Relaxed structures from a DFT study of a Si vacancy near the interface of Si3N4 on Si(111)

They can include metastable forms and reference structures, such as a clean host or a free molecule. Learned potentials proposed many of the starting structures, and made any amorphous part.

A periodic cell (H25N83Si171, charge -2), relaxed in r2SCAN:
279
Lattice="11.5491 0 0 0 13.3358 0 -0.9832 0.6514 26.3475" pbc="T T T"
Si 1.608 3.398 0.493
Si 7.421 6.521 0.457
Si 11.139 6.69 0.472
Si 3.611 6.927 0.57
Si 11.225 0.316 0.737
Si 5.271 3.606 0.718
Si 1.786 10.185 0.678
Si 5.686 10.213 0.722
Si 3.494 0.195 0.78
Si 9.32 10.239 0.94
Si 9.341 3.391 1.001
Si 7.493 0.191 1.149
Si 1.637 5.698 1.179
Si 11.316 8.999 1.301
Si 7.47 8.857 1.402
Si 5.438 5.77 1.537
Si 3.685 9.1 1.471
Si 1.576 12.403 1.504
Si 3.477 2.391 1.586
Si 7.257 2.482 1.619
Si 9.316 5.673 1.595
Si 5.468 12.412 1.557
Si 11.321 2.418 1.728
Si 9.432 12.425 1.816
Si 1.663 5.697 3.663
Si 11.318 9.019 3.748
Si 7.441 8.99 3.808
Si 3.633 9.059 3.835
Si 3.549 2.398 3.933
Si 9.349 5.715 3.94
Si 5.501 5.751 3.9
Si 1.625 12.405 3.881
Si 5.483 12.42 3.902
Si 7.375 2.428 3.959
Si 11.295 2.39 4.04
Si 9.415 12.404 4.098
Si 3.549 4.633 4.646
Si 1.687 7.905 4.555
Si 9.388 7.951 4.638
Si 3.568 11.279 4.628
Si 7.414 11.251 4.625
Si 5.475 1.294 4.738
Si 7.408 4.637 4.728
Si 11.319 4.64 4.671
Si 5.519 7.956 4.696
Si 11.323 11.222 4.703
Si 1.659 1.266 4.766
Si 9.318 1.316 4.778
Si 3.594 4.584 7.032
Si 11.273 4.592 7.039
Si 1.684 7.902 6.958
Si 9.367 7.939 7.007
Si -0.248 11.282 7.043
Si 3.583 11.282 6.976
Si 7.406 11.311 7
Si 1.666 1.274 7.114
Si 5.516 1.299 7.088
Si 9.3 1.307 7.13
Si 7.425 4.601 7.069
Si 5.511 7.954 7.052
Si 1.677 10.147 7.726
Si 9.337 10.178 7.724
Si -0.248 6.813 7.778
Si 3.597 6.793 7.816
Si 7.428 6.825 7.811
Si 5.495 10.188 7.809
Si 3.606 13.479 7.819
Si 1.649 3.514 7.876
Si 5.516 3.515 7.921
Si 9.341 3.519 7.926
Si -0.294 13.528 7.857
Si 7.389 13.497 7.955
Si -0.246 6.797 10.134
Si 1.675 10.203 10.052
Si 9.354 10.202 10.05
Si 3.636 6.746 10.192
Si 7.42 6.816 10.165
Si 5.477 10.185 10.177
Si 3.63 13.484 10.157
Si -0.317 13.576 10.235
Si 7.356 0.416 10.341
Si 5.88 3.341 10.271
Si 1.642 3.443 10.264
Si 9.028 3.399 10.278
Si -0.254 9.066 10.692
Si 3.725 2.409 10.763
Si 9.349 5.657 10.829
Si 3.537 9.001 10.808
Si 7.441 9.063 10.815
Si 9.26 12.414 10.825
Si 1.659 12.434 10.855
Si 11.123 2.519 11.021
Si 5.562 5.616 11.042
Si 1.677 5.702 10.985
Si 5.518 12.379 11.051
Si -0.279 9.039 12.982
Si 3.58 2.336 13.073
Si 3.456 9.032 13.12
Si 7.395 9.067 13.136
Si 9.363 12.267 13.148
Si 9.332 5.766 13.166
Si 1.656 12.448 13.196
Si 1.76 5.77 13.382
Si -0.318 2.6 13.46
Si 5.545 5.747 13.501
Si 5.389 12.27 13.494
Si 9.353 8.018 13.868
Si -0.193 11.212 13.875
Si 1.627 1.379 13.978
Si 5.419 8.091 13.97
Si 7.433 11.225 14.034
Si 3.631 4.447 14.078
Si 1.53 8.027 14.064
Si 3.377 11.106 14.145
Si -0.276 5.036 14.207
Si 9.822 0.888 14.304
Si 5.127 1.091 14.403
H 8.341 1.579 14.425
Si 7.569 4.787 14.439
Si 7.011 2.458 14.819
H 7.621 11.023 15.51
N 9.683 8.223 15.592
N 5.388 8.687 15.607
N 0.166 11.168 15.628
N 1.844 1.519 15.714
N 3.547 3.844 15.696
N -0.545 5.876 15.843
N 1.056 8.402 15.808
N 3.014 10.447 15.81
H 9.374 9.123 15.95
N 9.99 13.534 15.893
N 8.042 4.993 16.14
N 4.606 1.086 16.15
H 6.149 8.339 16.186
H 1.494 0.764 16.306
Si 3.259 2.228 16.332
Si -0.42 7.619 16.308
Si 1.359 10.073 16.316
H -0.434 3.12 16.512
N 6.947 2.412 16.558
Si 4.325 9.579 16.606
Si 9.702 5.053 16.66
Si -0.509 12.331 16.688
N 10.179 3.392 16.795
N 7.091 13.069 17.222
Si 8.838 13.317 17.179
Si 5.915 1.194 17.303
Si 7.04 4.029 17.276
Si 3.981 4.4 17.278
H 3.235 7.655 17.496
H 8.2 7.784 17.549
N 5.568 4.682 17.581
N 5.252 10.586 17.65
H 3.543 12.481 17.595
H 1.938 5.434 17.681
N 9.718 11.886 17.689
N 0.701 13.027 17.741
N 3.679 8.523 17.786
N 3.204 2.883 17.908
N 2.885 5.537 18.03
N 1.017 10.391 18.027
Si 6.637 11.539 17.993
N 10.848 8.157 18.058
H 0.387 0.562 18.16
N 9.638 5.782 18.227
Si 9.613 2.735 18.254
N 9.361 1.06 18.394
Si 9.301 7.412 18.428
N 7.862 10.376 18.522
N 3.252 12.162 18.515
N 8.111 3.58 18.62
Si 1.596 11.917 18.719
H 10.336 5.44 18.878
N 5.151 1.476 18.998
Si 0.101 9.338 19.044
H 0.164 3.491 19.097
Si 4.494 11.164 19.157
Si 9.259 11.206 19.154
Si 4.449 8.381 19.292
N -0.622 2.925 19.389
N 6.141 8.119 19.365
N 5.915 12.104 19.439
H 7.327 1.061 19.522
Si 3.758 2.568 19.451
Si 3.066 5.582 19.736
Si 7.35 9.267 19.669
Si 8.688 0.674 19.919
H 1.678 1.64 19.928
N 8.487 7.791 20.005
N 10.359 10.155 20.018
N 3.711 7.126 20.136
Si 5.604 13.613 20.143
Si 7.777 4.179 20.163
N 4.049 4.169 20.277
N 6.604 5.424 20.289
N 4.158 9.825 20.253
N 8.615 12.339 20.309
N 1.196 9.006 20.363
N 1.525 11.966 20.449
N 2.451 1.972 20.499
N 1.517 6.119 20.529
Si 6.84 7.022 20.471
Si 2.211 7.69 20.831
H 9.083 7.901 20.834
N 9.267 4.523 20.929
Si 10.376 3.177 20.973
N 9.171 1.829 21.123
N 6.763 3.245 21.232
Si 5.497 4.424 21.223
N 7.211 9.951 21.207
N 4.393 12.963 21.243
Si 1.379 10.492 21.383
N 6.587 0.661 21.553
Si 2.795 12.511 21.616
Si 7.757 11.561 21.714
N 0.326 3.919 21.768
Si 10.23 10.109 21.794
Si 0.658 5.579 21.899
Si 7.618 1.971 21.965
Si 3.791 9.649 22.027
N 6.538 7.367 22.141
Si 2.086 1.951 22.21
N 2.766 10.936 22.337
N 2.752 8.258 22.372
Si 9.421 5.039 22.521
N 10.703 6.212 22.515
Si 6.62 8.988 22.545
N 0.166 10.447 22.527
N 9.135 11.18 22.601
Si 5.504 13.148 22.557
N 9.619 8.709 22.757
N 2.442 13.669 22.769
N 5.179 5.005 22.864
N 6.544 11.903 23.002
H 2.607 5.481 23.093
N 5.096 9.561 23.062
N 0.608 1.919 23.181
N 3.341 2.695 23.239
N 8.052 5.51 23.319
N 1.69 5.888 23.274
N 9.952 3.62 23.401
Si 6.457 6.122 23.392
Si 0.1 3.522 23.48
N 7.827 1.903 23.658
Si 10.487 7.48 23.652
Si 1.988 7.547 23.774
Si 8.919 9.936 23.797
Si 3.31 1.077 24.032
Si 4.394 3.861 24
N 4.976 13.918 23.997
N 0.437 8.211 24.119
N 7.302 9.547 24.077
Si 5.956 10.668 24.074
Si 0.211 9.95 24.188
Si 6.37 1.535 24.554
Si 9.131 2.676 24.59
N 5.618 2.997 24.848
Si 0.593 1.714 24.898
N 10.189 10.169 24.902
Si 8.35 5.71 25.009
H 3.925 7.954 24.971
H 2.061 11.165 25.001
N 6.725 6.459 25.146
N 9.681 6.884 25.121
N 0.637 3.493 25.151
H 6.289 3.67 25.216
N 2.971 7.665 25.168
H 4.965 12.267 25.23
N 10.356 1.472 25.346
H 3.327 5.538 25.327
N 1.148 10.831 25.281
N 2.172 0.999 25.38
N 3.867 4.684 25.392
H 10.148 11.073 25.355
N 5.061 11.26 25.375
N 8.538 4.04 25.592
H 7.687 13.344 25.605
H 8.156 11.273 25.844
N 7.075 0.773 25.858

A periodic cell (H25N83Si171, charge -3, net moment 1 μB), relaxed in r2SCAN:
279
Lattice="11.5491 0 0 0 13.3358 0 -0.9832 0.6514 26.3475" pbc="T T T"
Si 1.604 3.398 0.499
Si 7.413 6.523 0.453
Si 11.136 6.695 0.477
Si 3.607 6.93 0.574
Si 11.223 0.322 0.743
Si 5.27 3.609 0.72
Si 1.783 10.189 0.684
Si 5.685 10.209 0.726
Si 3.494 0.198 0.786
Si 9.32 10.245 0.95
Si 9.338 3.389 1.002
Si 7.49 0.191 1.156
Si 1.635 5.7 1.18
Si 11.317 9.002 1.308
Si 7.473 8.857 1.403
Si 5.437 5.773 1.537
Si 3.685 9.104 1.471
Si 1.575 12.408 1.507
Si 3.477 2.395 1.587
Si 7.257 2.483 1.619
Si 9.311 5.674 1.587
Si 5.468 12.411 1.558
Si 11.321 2.422 1.73
Si 9.435 12.432 1.819
Si 1.664 5.702 3.664
Si 7.442 8.999 3.808
Si 11.318 9.029 3.752
Si 3.632 9.068 3.834
Si 3.548 2.407 3.934
Si 9.35 5.723 3.935
Si 5.501 5.759 3.901
Si 1.622 12.414 3.882
Si 5.482 12.426 3.902
Si 7.375 2.436 3.959
Si 11.295 2.401 4.043
Si 9.413 12.413 4.1
Si 3.552 4.641 4.647
Si 1.69 7.911 4.552
Si 9.39 7.96 4.636
Si 3.567 11.287 4.624
Si 7.415 11.258 4.623
Si 5.476 1.301 4.734
Si 7.412 4.644 4.724
Si 11.321 4.649 4.67
Si 5.52 7.964 4.691
Si 11.322 11.23 4.702
Si 1.659 1.274 4.766
Si 9.319 1.326 4.778
Si 3.596 4.594 7.035
Si 11.277 4.607 7.039
Si 1.689 7.917 6.954
Si 5.511 7.965 7.045
Si 9.369 7.956 7.007
Si -0.248 11.298 7.043
Si 3.583 11.298 6.971
Si 7.406 11.326 6.998
Si 1.663 1.287 7.116
Si 5.515 1.313 7.085
Si 9.302 1.322 7.131
Si 7.429 4.613 7.066
Si 1.678 10.163 7.722
Si 9.338 10.196 7.727
Si -0.241 6.832 7.771
Si 3.601 6.805 7.815
Si 7.429 6.839 7.803
Si 5.495 10.2 7.802
Si 3.606 13.495 7.818
Si -0.295 0.207 7.864
Si 1.65 3.525 7.886
Si 5.521 3.528 7.923
Si 9.347 3.535 7.929
Si 7.387 13.513 7.953
Si 1.672 10.224 10.048
Si -0.237 6.821 10.124
Si 9.348 10.234 10.056
Si -0.325 0.265 10.244
Si 3.642 6.764 10.191
Si 7.423 6.835 10.156
Si 5.475 10.203 10.168
Si 3.624 13.502 10.157
Si 7.345 0.435 10.337
Si 5.882 3.349 10.275
Si 9.034 3.408 10.28
Si 1.642 3.457 10.279
Si -0.258 9.091 10.688
Si 3.729 2.424 10.777
Si 9.357 5.679 10.804
Si 3.533 9.02 10.801
Si 7.44 9.082 10.804
Si 9.252 12.447 10.854
Si 1.653 12.455 10.859
Si 11.122 2.538 11.048
Si 5.57 5.63 11.043
Si 1.684 5.721 10.983
Si 5.507 12.391 11.052
Si -0.258 9.121 12.978
Si 3.628 2.337 13.09
Si 9.417 5.872 13.128
Si 3.44 9.049 13.112
Si 7.398 9.084 13.124
Si 9.335 12.357 13.187
Si 1.651 12.488 13.201
Si 1.772 5.782 13.379
Si -0.378 2.576 13.496
Si 5.54 5.791 13.506
Si 5.36 12.249 13.492
Si 9.386 8.094 13.846
Si -0.211 11.283 13.876
Si 1.629 1.413 13.979
Si 5.414 8.126 13.956
Si 7.424 11.236 14.015
H 7.427 3.37 14.096
Si 3.649 4.449 14.08
Si 1.522 8.042 14.051
Si 3.353 11.113 14.138
Si -0.257 5.021 14.195
Si 9.538 1.016 14.399
Si 5.197 1.06 14.415
Si 7.635 5.077 14.399
Si 7.354 1.944 14.86
H 7.594 11.021 15.494
N 9.69 8.235 15.583
N 5.387 8.716 15.595
N 0.162 11.182 15.628
N 1.86 1.51 15.717
N 3.532 3.844 15.694
N -0.533 5.873 15.838
N 1.055 8.409 15.802
N 3.005 10.455 15.813
N 9.959 13.533 15.914
H 9.393 9.133 15.955
N 8.087 4.925 16.084
N 4.64 1.104 16.154
H 6.174 8.402 16.158
H 1.504 0.753 16.3
Si 3.275 2.218 16.327
Si -0.417 7.617 16.295
Si 1.348 10.082 16.31
H -0.397 3.093 16.517
N 7.064 2.303 16.564
Si 4.316 9.586 16.603
Si 9.738 5.027 16.655
Si -0.521 12.346 16.681
N 10.23 3.378 16.828
Si 7.082 3.944 17.211
Si 8.836 13.302 17.206
Si 5.94 1.174 17.314
Si 4.007 4.373 17.268
N 7.091 13.036 17.252
N 5.611 4.593 17.528
H 3.24 7.648 17.488
H 8.202 7.786 17.539
H 3.542 12.474 17.602
H 1.991 5.45 17.654
N 5.246 10.577 17.662
N 9.726 11.87 17.702
N 0.698 13.026 17.742
N 3.681 8.516 17.781
N 3.214 2.87 17.907
N 2.931 5.528 18.026
N 1.017 10.385 18.027
Si 6.636 11.517 18.011
N 10.849 8.15 18.052
H 0.392 0.562 18.166
N 9.628 5.774 18.212
Si 9.639 2.707 18.269
N 9.379 1.036 18.425
Si 9.303 7.404 18.416
N 7.864 10.359 18.531
N 3.249 12.157 18.523
N 8.136 3.566 18.601
Si 1.589 11.914 18.718
H 10.273 5.407 18.902
N 5.16 1.461 19.005
Si 0.101 9.33 19.04
H 0.161 3.492 19.132
Si 4.488 11.156 19.165
Si 9.262 11.193 19.16
Si 4.449 8.375 19.288
Si 3.765 2.553 19.448
N -0.607 2.898 19.417
N 6.141 8.108 19.364
H 7.335 1.048 19.537
N 5.913 12.082 19.46
Si 3.078 5.572 19.734
Si 7.353 9.251 19.674
Si 8.695 0.658 19.939
H 1.66 1.688 19.922
N 8.489 7.774 20
N 10.359 10.139 20.024
Si 7.783 4.167 20.14
N 3.715 7.119 20.136
Si 5.604 13.598 20.152
N 4.06 4.159 20.27
N 6.606 5.412 20.272
N 4.153 9.813 20.256
N 8.612 12.321 20.32
N 1.196 8.995 20.362
N 2.451 1.963 20.499
N 1.525 6.105 20.527
Si 6.84 7.008 20.467
N 1.521 11.956 20.451
Si 2.213 7.68 20.829
H 9.088 7.882 20.826
N 9.269 4.513 20.923
Si 10.374 3.159 20.996
N 9.173 1.812 21.144
N 6.774 3.235 21.219
Si 5.507 4.411 21.216
N 7.212 9.932 21.212
N 4.388 12.957 21.25
Si 1.376 10.482 21.382
N 6.581 0.655 21.563
Si 2.789 12.504 21.617
Si 7.753 11.543 21.718
N 0.333 3.911 21.775
Si 10.228 10.096 21.798
Si 0.664 5.57 21.9
Si 7.616 1.963 21.969
Si 3.788 9.64 22.028
N 6.537 7.351 22.136
Si 2.083 1.944 22.211
N 2.764 10.927 22.337
N 2.751 8.248 22.371
Si 9.419 5.033 22.516
N 10.706 6.203 22.514
Si 6.617 8.971 22.547
N 0.165 10.438 22.529
N 9.132 11.165 22.606
Si 5.5 13.139 22.563
N 9.617 8.696 22.758
N 2.437 13.662 22.772
N 5.186 4.989 22.858
N 6.538 11.889 23.002
H 2.61 5.477 23.096
N 5.094 9.546 23.062
N 0.606 1.913 23.185
N 3.34 2.687 23.24
N 8.056 5.506 23.322
N 1.693 5.885 23.274
N 9.95 3.606 23.389
Si 6.459 6.11 23.392
Si 0.1 3.517 23.484
N 7.821 1.899 23.662
Si 10.489 7.471 23.654
Si 1.989 7.543 23.775
Si 8.917 9.921 23.801
Si 3.305 1.07 24.036
Si 4.393 3.853 24
N 4.971 13.909 24.001
N 0.438 8.204 24.117
N 7.298 9.533 24.078
Si 5.952 10.654 24.076
Si 0.209 9.943 24.192
Si 6.366 1.527 24.559
Si 9.129 2.671 24.591
Si 0.589 1.71 24.904
N 5.613 2.988 24.851
N 10.187 10.155 24.903
Si 8.352 5.709 25.017
H 3.924 7.95 24.976
H 2.056 11.162 25.004
N 6.722 6.454 25.142
N 9.683 6.883 25.122
N 0.632 3.491 25.154
H 6.282 3.66 25.223
N 2.969 7.664 25.17
H 4.969 12.257 25.232
N 10.352 1.469 25.346
H 3.33 5.537 25.323
N 1.141 10.83 25.283
N 2.169 0.998 25.383
N 3.869 4.683 25.389
H 10.141 11.053 25.367
N 5.056 11.25 25.373
N 8.542 4.035 25.591
H 7.688 13.339 25.614
H 8.156 11.274 25.849
N 7.067 0.763 25.862

A periodic cell (H25N83Si171), relaxed in r2SCAN:
279
Lattice="11.5491 0 0 0 13.3358 0 -0.9832 0.6514 26.3475" pbc="T T T"
Si 7.426 6.514 0.449
Si 1.605 3.396 0.481
Si 11.138 6.69 0.465
Si 3.614 6.931 0.558
Si 11.219 0.317 0.728
Si 5.27 3.606 0.699
Si 1.785 10.188 0.663
Si 5.682 10.212 0.707
Si 3.485 0.192 0.768
Si 9.316 10.243 0.926
Si 9.337 3.393 0.997
Si 7.485 0.188 1.141
Si 1.642 5.697 1.165
Si 11.313 9.006 1.266
Si 7.469 8.86 1.386
Si 5.439 5.768 1.521
Si 3.683 9.102 1.456
Si 1.566 12.402 1.494
Si 5.458 12.409 1.533
Si 3.472 2.392 1.559
Si 7.252 2.482 1.596
Si 9.318 5.675 1.593
Si 11.317 2.419 1.714
Si 9.427 12.426 1.802
Si 1.669 5.705 3.647
Si 11.318 9.024 3.725
Si 7.439 8.991 3.79
Si 3.629 9.06 3.816
Si 3.53 2.4 3.897
Si 7.368 2.429 3.933
Si 9.344 5.731 3.931
Si 5.504 5.757 3.882
Si 1.614 12.405 3.866
Si 5.467 12.409 3.868
Si 11.286 2.395 4.023
Si 9.411 12.4 4.082
Si 1.687 7.911 4.538
Si 3.556 4.627 4.621
Si 11.32 4.651 4.633
Si 9.387 7.968 4.632
Si 3.555 11.278 4.608
Si 7.402 11.258 4.596
Si 1.647 1.269 4.744
Si 5.454 1.289 4.662
Si 9.308 1.315 4.747
Si 7.407 4.636 4.705
Si 5.516 7.962 4.68
Si 11.316 11.22 4.694
Si 1.693 7.913 6.936
Si 5.468 1.28 6.992
Si -0.242 4.64 6.992
Si 3.581 4.598 7.008
Si 7.431 4.623 7.046
Si 5.508 7.958 7.034
Si 9.365 7.965 7.002
Si -0.256 11.281 7.035
Si 3.568 11.28 6.952
Si 7.384 11.29 6.97
Si 1.645 1.28 7.089
Si 9.302 1.295 7.096
Si 1.671 10.147 7.722
Si 9.321 10.208 7.736
Si 5.522 3.48 7.824
Si 9.379 3.531 7.807
Si 3.605 6.796 7.81
Si 7.431 6.844 7.8
Si -0.243 6.851 7.768
Si 5.475 10.192 7.801
Si 3.575 13.476 7.793
Si 11.249 13.526 7.846
Si 1.649 3.521 7.852
Si 7.345 13.512 7.85
Si 1.683 10.156 10.046
Si 7.426 6.814 10.149
Si -0.216 6.911 10.118
Si 9.261 10.312 10.062
Si 3.526 13.449 10.129
Si 7.139 0.4 10.212
Si 5.658 3.215 10.17
Si 1.656 3.546 10.233
Si 9.498 3.605 10.154
Si 3.695 6.689 10.179
Si 5.468 10.196 10.164
Si -0.335 13.565 10.219
H 8.27 2.979 10.714
Si -0.306 9.176 10.724
Si 3.611 2.334 10.835
Si 3.569 8.964 10.835
Si 7.415 9.072 10.847
Si 9.41 5.811 10.889
Si 1.613 12.373 10.88
Si 9.181 12.577 10.901
Si 1.695 5.782 11.02
Si -0.252 2.453 11.128
Si 5.654 5.521 11.098
Si 5.39 12.387 11.104
Si -0.312 9.093 13.01
Si 3.599 2.333 13.138
Si 3.46 9.028 13.144
Si 9.337 5.771 13.218
Si 7.38 9.078 13.165
Si 1.634 12.449 13.216
Si 9.304 12.418 13.229
Si 1.768 5.803 13.409
Si 5.597 5.694 13.55
Si 5.356 12.305 13.544
Si -0.348 2.577 13.567
Si 9.34 8.03 13.888
Si -0.25 11.274 13.893
Si 1.628 1.372 14.025
Si 5.42 8.069 13.99
Si 7.409 11.247 14.025
Si 3.634 4.459 14.094
Si 1.509 8.063 14.071
Si -0.257 5.035 14.224
Si 3.36 11.109 14.158
Si 9.494 1.089 14.435
Si 5.258 1.158 14.421
Si 7.613 4.665 14.45
Si 7.368 2.253 14.835
H 7.582 11.042 15.498
N 9.676 8.225 15.601
N 5.37 8.658 15.621
N 0.15 11.208 15.628
N 1.887 1.473 15.741
N 3.518 3.849 15.697
N -0.533 5.875 15.847
N 1.036 8.427 15.799
N 3.002 10.448 15.807
N 9.93 13.556 15.91
H 9.351 9.11 15.981
N 4.676 1.148 16.135
N 8.083 4.946 16.134
H 6.116 8.3 16.215
Si 3.288 2.221 16.342
Si -0.425 7.622 16.321
Si 1.336 10.099 16.32
H 1.501 0.758 16.363
N 7.084 2.336 16.591
H -0.355 3.142 16.607
Si 4.311 9.573 16.619
Si 9.728 5.034 16.681
Si -0.539 12.371 16.689
N 10.232 3.381 16.821
N 7.081 13.046 17.244
Si 8.817 13.32 17.214
Si 5.963 1.197 17.316
Si 7.08 3.969 17.262
Si 3.997 4.387 17.28
N 5.598 4.616 17.534
H 3.233 7.643 17.507
H 8.203 7.764 17.551
H 3.538 12.48 17.595
H 1.971 5.442 17.673
N 5.239 10.583 17.653
N 9.71 11.883 17.695
N 0.684 13.049 17.745
N 3.664 8.519 17.794
N 3.213 2.878 17.91
N 2.916 5.537 18.031
N 1.005 10.401 18.025
Si 6.629 11.526 18.012
N 10.846 8.158 18.057
H 0.352 0.563 18.196
N 9.657 5.779 18.236
Si 9.632 2.717 18.273
N 9.377 1.045 18.429
Si 9.302 7.404 18.438
N 7.857 10.366 18.527
N 3.24 12.164 18.513
N 8.137 3.576 18.63
Si 1.581 11.931 18.72
H 10.338 5.432 18.903
N 5.164 1.472 19
Si 0.098 9.341 19.046
H 0.167 3.499 19.126
Si 4.479 11.164 19.164
Si 9.254 11.201 19.158
Si 4.444 8.381 19.299
N -0.603 2.906 19.408
N 6.137 8.116 19.365
H 7.336 1.057 19.54
Si 3.768 2.56 19.454
N 5.905 12.091 19.455
Si 3.074 5.58 19.741
Si 7.347 9.26 19.675
Si 8.696 0.666 19.946
H 1.66 1.699 19.915
N 8.484 7.784 20.009
N 10.354 10.148 20.022
N 3.713 7.124 20.145
Si 5.605 13.608 20.149
Si 7.786 4.178 20.164
N 4.058 4.166 20.274
N 6.606 5.419 20.28
N 4.149 9.823 20.257
N 8.608 12.328 20.32
N 1.196 9.007 20.359
N 1.516 11.968 20.449
N 2.451 1.968 20.495
N 1.519 6.114 20.527
Si 6.834 7.017 20.469
Si 2.208 7.689 20.829
H 9.078 7.892 20.839
N 9.276 4.519 20.932
Si 10.378 3.166 20.985
N 9.177 1.821 21.148
N 6.771 3.245 21.234
Si 5.504 4.418 21.218
N 7.21 9.941 21.215
N 4.386 12.97 21.247
Si 1.374 10.493 21.381
N 6.583 0.661 21.563
Si 2.787 12.515 21.613
Si 7.753 11.552 21.719
N 0.332 3.916 21.775
Si 10.225 10.104 21.796
Si 0.663 5.577 21.9
Si 7.617 1.97 21.97
Si 3.783 9.651 22.029
N 6.532 7.36 22.14
Si 2.078 1.951 22.204
N 2.761 10.94 22.337
N 2.741 8.261 22.373
Si 9.424 5.04 22.518
N -0.841 6.21 22.519
Si 6.613 8.979 22.547
N 0.162 10.441 22.528
N 9.131 11.172 22.61
Si 5.498 13.145 22.559
N 9.616 8.702 22.764
N 2.433 13.67 22.769
N 5.182 4.997 22.864
N 6.538 11.898 23.005
H 2.611 5.488 23.092
N 5.089 9.553 23.065
N 0.599 1.917 23.181
N 3.334 2.694 23.243
N 8.052 5.512 23.317
N 1.691 5.889 23.278
N 9.952 3.626 23.409
Si 6.454 6.118 23.385
Si 0.099 3.523 23.479
N 7.819 1.911 23.666
Si 10.489 7.478 23.652
Si 1.984 7.549 23.77
Si 8.914 9.927 23.8
Si 3.304 1.075 24.026
Si 4.39 3.858 23.994
N 4.97 13.913 24.004
N 0.434 8.209 24.135
N 7.295 9.539 24.085
Si 5.95 10.661 24.069
Si 0.206 9.949 24.185
Si 6.361 1.535 24.555
Si 9.125 2.679 24.586
Si 0.587 1.709 24.891
N 5.607 2.996 24.862
N 10.185 10.174 24.912
Si 8.351 5.709 24.998
H 3.922 7.968 24.961
H 2.049 11.187 24.982
N 6.727 6.458 25.149
N 9.681 6.88 25.128
N 0.636 3.489 25.152
H 6.291 3.672 25.201
N 2.973 7.666 25.165
H 4.946 12.262 25.212
N 10.35 1.473 25.348
H 3.33 5.549 25.314
N 1.146 10.836 25.275
H 10.147 11.105 25.31
N 2.162 0.993 25.378
N 3.863 4.691 25.385
N 5.056 11.258 25.371
N 8.536 4.045 25.595
H 7.668 13.33 25.596
H 8.144 11.285 25.837
N 7.07 0.768 25.857
